Formula, Space group, Case, Method, Remark, Result
Sr11Bi4Sb6, "I4/mmm, No. 139", -, r²SCAN+rVV10, -, crystal density 5.76 g/cm3; energy above the convex hull of competing phases 35 meV atom⁻¹; cohesive energy 3.42 eV/atom; density of states at the Fermi level 0.22 per eV per atom
Ta3NbMo2C2N4, "Pm, No. 6", -, "Meep, on r²SCAN", -, WGP ER (λ = 365 nm) 47.4 dB; TM transmittance of the wire-grid polarizer at 365 nm 59 %
SrSnV2WO11, Cc, -, r2SCAN, -, magnetization M 0.00 μB per atom
MnPdPt2O6, Cmmm, temperature: 300, Boltzmann equation in r²SCAN+U, -, "average phonon linewidth-to-frequency ratio at 300 K from the Boltzmann transport equation with r2SCAN+U 0.86 %; relative contribution of phonon coherences to the lattice thermal conductivity at 300 K (BTE, r2SCAN+U) 0.64 %"
Bi4Sn3Te4, "R-3m, No. 166", -, r²SCAN+rVV10, -, formation energy per atom -0.17 eV/atom
TlCa2SbO6, "P2_1/c, No. 14", -, HSE06, -, calculated Eg^dir 2.79 eV
Na3Au2, "R-3c, No. 167", -, r2SCAN, -, crystal density 6.64 g/cm3; energy above the convex hull of competing phases 5 meV atom⁻¹; cohesive energy 2.34 eV/atom; density of states at the Fermi level 0.27 per eV per atom
Mg5Al7O16, "P2/m, No. 10", -, r2SCAN, the magnetic order is undecided, maximum local magnetic moment 0.14 μB; volume magnetization μ0M 0.04 T; absolute DOS spin polarization at EF 99 %
MgSn2As2S2, "R-3m, No. 166", -, HSE06+D3, -, magnetization M 0.00 μB per atom
ZrTa2B6, "P6/mmm, No. 191", -, r2SCAN, -, G 230 GPa; tensile modulus 545 GPa
Cs3TaTe2S2, "Pnma, No. 62", -, r²SCAN+rVV10, -, magnetization M 0.00 μB per atom
half-Heusler LiCdAs, "F-43m, No. 216", -, r2SCAN, -, crystal density 5.21 g/cm3; energy above the convex hull of competing phases -73 meV atom⁻¹; cohesive energy 2.43 eV/atom